crystal & symmetry & system & theory & remark & ¹⁷⁷Hf isotropic hyperfine parameter a_iso [MHz] & dipolar ¹⁷⁷Hf hyperfine coupling constant T (A∥ = a_iso + 2T) [MHz] \\
\hline
monoclinic HfO2 & No. 14 & complex of an O interstitial and Zr incorporated on the Hf sublattice (O_i–Zr_Hf), charge +1, spin 1/2, about C1 symmetry, nucleus: Hf with 7 O at 2.05 to 2.26 Å, 3.22 Å from the atom with the most spin & DD-PBE0 on HSE06 geometries & this charge is never the stable one; the isotropic part lacks core polarization & -5.39 & 0.39 \\
HfZrO4 & No. 7 & complex of Ga incorporated on the Hf sublattice and F incorporated on the O sublattice (Ga_Hf–F_O), polar orthorhombic phase, Hf and Zr in alternate (001) planes, charge -1, spin 1/2, on the O site with 2 Hf and 1 Zr at a mean 2.11 Å, about C1 symmetry, nucleus: Hf with 7 O at 2.04 to 2.26 Å, 3.5 Å from the atom with the most spin & DD-PBE0 on HSE06 geometries & this charge is never the stable one; the isotropic part lacks core polarization & 6.14 & 0.59 \\